Simulation summary

Hf<sub>3</sub>SiC in Pm-3m | PBEsol | density: 11.39 g/cm³ | mean distance to the nearest neighbour: 2.370 Å | lattice constant a: 4.377 Å | mean distance from the Hf site to its 2 nearest neighbours: 2.189 Å
CGe9Si2 in P3m1 | r2SCAN | density: 4.867 g/cm³ | mean distance to the nearest neighbour: 2.322 Å | lattice constant a: 3.855 Å | lattice constant c: 19.14 Å | mean distance from the C site to its 4 nearest neighbours: 2.229 Å
YScAu<sub>4</sub> in C2/m | PBEsol | density: 13.40 g/cm³ | mean distance to the nearest neighbour: 2.888 Å | lattice constant a: 9.501 Å | lattice constant b: 3.593 Å | lattice constant c: 7.213 Å | β of the conventional cell: 111.9 °
HgSbO<sub>2</sub>F in P2<sub>1</sub>/m | rVV10 | density: 7.486 g/cm³ | mean distance to the nearest neighbour: 2.106 Å | lattice constant a: 5.502 Å | lattice constant b: 4.134 Å | lattice constant c: 7.398 Å | β of the conventional cell: 100.1 °
hafnium disulfide in R-3m | r2SCAN+rVV10 | density: 5.866 g/cm³ | mean distance to the nearest neighbour: 2.542 Å | lattice constant a: 3.634 Å | lattice constant c: 18.02 Å | mean distance from the Hf site to its 6 nearest neighbours: 2.542 Å; vs lab value: HfS2 (P-3m1): density 6.03 g/cm³
Hg2Cd4SeTe5 in P3m1 | r2SCAN | density: 6.317 g/cm³ | mean distance to the nearest neighbour: 2.795 Å | lattice constant a: 4.593 Å | lattice constant c: 22.55 Å | mean distance from the Cd site to its 4 nearest neighbours: 2.819 Å
Cd<sub>3</sub>PbS<sub>4</sub> in Pm-3m | r2SCAN | density: 6.385 g/cm³ | mean distance to the nearest neighbour: 2.796 Å | lattice constant a: 5.593 Å | mean distance from Pb to its 6 nearest neighbours: 2.796 Å | mean distance from Cd to its 6 nearest neighbours: 2.796 Å
ordered Sn<sub>0.125</sub>Si<sub>0.875</sub> in P-43m | r2SCAN | density: 3.010 g/cm³ | mean distance to the nearest neighbour: 2.400 Å | lattice constant a: 5.582 Å | mean distance from Si to its 4 nearest neighbours: 2.403 Å | mean distance from Sn to its 4 nearest neighbours: 2.530 Å